DFT-r2SCAN run on Ta-Ni compound TaNi3 (Pmmn), 600 K (remark: metallic, and in good metals electrons carry most of the heat; the lattice part leaves out scattering by electrons, so may be too high) finished: lattice thermal conductivity = 4.6 W m⁻¹ K⁻¹, lattice contribution to thermal conductivity in the isotopically pure limit = 4.7 W m⁻¹ K⁻¹, lattice thermal conductivity including grain-boundary scattering (100 nm grains) = 3.8 W m⁻¹ K⁻¹, phonon thermal diffusivity = 1.4 mm²/s, ρc_v = 3.39 MJ/(m³ K), heat-capacity-weighted mean anharmonic linewidth relative to frequency (%) = 1.7
DFT-r2SCAN run on Ba2CuO2F2 (I4/mmm), 300 K finished: lattice thermal conductivity = 3.5 W m⁻¹ K⁻¹, lattice contribution to thermal conductivity in the isotopically pure limit = 3.6 W m⁻¹ K⁻¹, lattice thermal conductivity including grain-boundary scattering (100 nm grains) = 2.9 W m⁻¹ K⁻¹, phonon thermal diffusivity = 1.5 mm²/s, ρc_v = 2.33 MJ/(m³ K), heat-capacity-weighted mean anharmonic linewidth relative to frequency (%) = 3.8
DFT-r2SCAN run on Ca6Sn2NH (Fm-3m), 300 K finished: lattice thermal conductivity = 3.8 W m⁻¹ K⁻¹, lattice contribution to thermal conductivity in the isotopically pure limit = 3.9 W m⁻¹ K⁻¹, lattice thermal conductivity including grain-boundary scattering (100 nm grains) = 2.9 W m⁻¹ K⁻¹, phonon thermal diffusivity = 2.5 mm²/s, ρc_v = 1.53 MJ/(m³ K), heat-capacity-weighted mean anharmonic linewidth relative to frequency (%) = 2.1
DFT-r2SCAN run on EuSbO4 (P21/c), 300 K finished: phononic part of the thermal conductivity for heat flow along the crystallographic a axis = 3.7 W m⁻¹ K⁻¹, b-axis lattice thermal conductivity = 6.4 W m⁻¹ K⁻¹, lattice thermal conductivity κl in the c direction = 6.7 W m⁻¹ K⁻¹
DFT-r2SCAN run on LaAsO3 (P21/c), 300 K finished: lattice thermal conductivity = 3.7 W m⁻¹ K⁻¹, lattice contribution to thermal conductivity in the isotopically pure limit = 3.7 W m⁻¹ K⁻¹, lattice thermal conductivity including grain-boundary scattering (100 nm grains) = 2.6 W m⁻¹ K⁻¹, phonon thermal diffusivity = 1.7 mm²/s, ρc_v = 2.20 MJ/(m³ K), heat-capacity-weighted mean anharmonic linewidth relative to frequency (%) = 2.0
DFT-r2SCAN run on RbEu3F10 (rubidium europium fluoride) (Fm-3m), 300 K finished: lattice thermal conductivity = 2.1 W m⁻¹ K⁻¹, lattice contribution to thermal conductivity in the isotopically pure limit = 2.1 W m⁻¹ K⁻¹, lattice thermal conductivity including grain-boundary scattering (100 nm grains) = 1.7 W m⁻¹ K⁻¹, phonon thermal diffusivity = 0.85 mm²/s, ρc_v = 2.50 MJ/(m³ K), heat-capacity-weighted mean anharmonic linewidth relative to frequency (%) = 4.0
DFT-r2SCAN run on BaY2GeN4 (Cmcm), 600 K finished: phononic part of the thermal conductivity for heat flow along the crystallographic a axis = 4.5 W m⁻¹ K⁻¹, b-axis lattice thermal conductivity = 3.1 W m⁻¹ K⁻¹, lattice thermal conductivity κl in the c direction = 3.4 W m⁻¹ K⁻¹
r2SCAN+rVV10 run on Ge3TeSe2 (P3m1), 600 K finished: lattice thermal conductivity = 1.1 W m⁻¹ K⁻¹, lattice contribution to thermal conductivity in the isotopically pure limit = 1.1 W m⁻¹ K⁻¹, lattice thermal conductivity including grain-boundary scattering (100 nm grains) = 1.0 W m⁻¹ K⁻¹, phonon thermal diffusivity = 0.66 mm²/s, ρc_v = 1.70 MJ/(m³ K), heat-capacity-weighted mean anharmonic linewidth relative to frequency (%) = 6.9